First-principles data

Q: What does DFT-r2SCAN give for C on Mg's site in MgZnO2 in Pmc21 (an ordered alloy)?
A: The net atomic charge of C from Bader analysis, defect charge state +2 is 1.95 e and the net atomic charge of C from Bader analysis, defect charge state 0 is 1.22 e.